compound	space group	case	method	κ_l,avg (300 K, BTE, r2SCAN, mass of one element modified) [W m-1 K-1]	largest eigenvalue of κ_lat (r2SCAN, phonon BTE, T = 300 K, one element's mass altered) [W m-1 K-1]	r2SCAN BTE phonon thermal conductivity κ_ph in the direction of poorest heat conduction at 300 K, with one element assigned a different mass [W m-1 K-1]	κ_lat anisotropy ratio (max/min) at 300 K from the r2SCAN phonon BTE with mass substitution on a single element	isotopically pure average lattice thermal conductivity at 300 K (r2SCAN, BTE, one element's mass changed) [W m-1 K-1]	mean relative phonon linewidth at 300 K (BTE, r2SCAN, one element's mass changed) [%]
KNdTe2	R-3m	temperature: 300, mass of: K, mass: 132.9	Boltzmann equation in r²SCAN+rVV10, with K's mass set to 132.9	2.25	2.53	1.71	1.48	2.28	1.62
AgAl2CuS4	I-42m	temperature: 300, mass of: Al, mass: 86.0	Boltzmann equation in r²SCAN, with Al's mass set to 86	3.13	3.57	2.24	1.60	3.14	2.67
LiNSn	P6_3mc	temperature: 300, grain: 20, mass of: Li, mass: 23.0	Boltzmann equation in r²SCAN+rVV10, with Li's mass set to 23	4.00	5.08	1.85	2.75	4.06	3.52
CdMgSSe	P3m1	temperature: 300, mass of: Cd, mass: 200.6	Boltzmann equation in r²SCAN+rVV10, with Cd's mass set to 200.6	7.81	8.84	5.77	1.53	8.10	1.66